{"formula": "RuAl(110) slab, initially bare, with O surface coverage of 23.9 atoms per square nanometre", "case": "reaction 1/2 O2(g) → O(surface), 1.00 nm² supercell", "xc": "r2SCAN+rVV10", "remark": "this method missed its lab check; a rebuilt layer, which a real surface needn't reach; r2SCAN+rVV10's magnetism here may be an artefact", "cumulative average reaction energy up to this coverage, starting from zero [eV]": -3.93, "mean reaction energy between 16.0 nm⁻² and this coverage [eV]": -3.79}
{"formula": "Al(110) + 4.4 Br/nm² (adsorbed on the bare surface)", "case": "reaction Br(g) → Br(surface), 0.90 nm² supercell", "xc": "RPBE//r2SCAN+rVV10", "remark": "r2SCAN+rVV10 missed its lab check", "cumulative average reaction energy up to this coverage, starting from zero [eV]": -2.81}